{"formula": "GaAl5Sb3As3", "sg": "#6", "xc": "PBE", "remark": "doubtful: it includes the strain energy of another functional's geometry", "ΔE_mix vs. Pm GaAl5Sb6 and Pm GaAl5As6 [meV atom⁻¹]": 33.08}